First-principles data

Rb$_{2}$K$_{2}$AgAuP$_{2}$ (space group Pm), (010) in-plane biaxial strain of -1.5% by r2SCAN → energy difference ΔE with respect to the unstrained lattice 2.131 meV/atom, mean biaxial stress (tension positive) -0.763 GPa
Zr$_{2}$Ti$_{4}$GeAs$_{2}$ (space group Amm2), (001) in-plane biaxial strain of +3% by PET-MAD-S 1.6 (machine-learned potential) → energy difference ΔE with respect to the unstrained lattice 19.64 meV/atom, mean biaxial stress (tension positive) 5.800 GPa
Ba2Sr4N3H3 (space group C2/m), +1.5% biaxial strain in the (010) plane by r²SCAN+rVV10 → energy difference ΔE with respect to the unstrained lattice 2.282 meV/atom, mean biaxial stress (tension positive) 1.179 GPa
barium gallium aluminum germanide Ba$_{2}$Ga$_{3}$Al$_{4}$Ge (space group P$\bar{4}$m2), (001) in-plane biaxial strain of +1.5% by PET-MAD-S 1.6 (machine-learned potential) → energy difference ΔE with respect to the unstrained lattice 2.948 meV/atom, mean biaxial stress (tension positive) 1.357 GPa
1T-hafnium disulfide (space group P$\bar{3}$m1), +2% strain along the [0001] axis, no transverse cell relaxation by CHGNet 0.3.0+D3(BJ) (machine-learned potential) → energy difference ΔE with respect to the unstrained lattice 0.863 meV/atom, uniaxial stress σ (positive in tension) 0.608 GPa
zirconium chromium germanide ZrCr$_{6}$Ge$_{6}$ (space group P6/mmm), -2.25% strain along the [0001] axis, no transverse cell relaxation by PET-OMat-S (machine-learned potential) → energy difference ΔE with respect to the unstrained lattice 8.441 meV/atom, uniaxial stress σ (positive in tension) -8.986 GPa
Te2Se (space group R3m), +2.4% biaxial strain in the (0001) plane by PET-OMat-S+D3(BJ) (machine-learned potential) → energy difference ΔE with respect to the unstrained lattice 7.977 meV/atom, mean biaxial stress (tension positive) 1.650 GPa
cesium silver sulfide CsAgS$_{3}$ (space group C2/c), +2% (001) biaxial strain, out-of-plane dimension fixed by PET-OMat-S (machine-learned potential) → energy difference ΔE with respect to the unstrained lattice 1.754 meV/atom, mean biaxial stress (tension positive) 0.426 GPa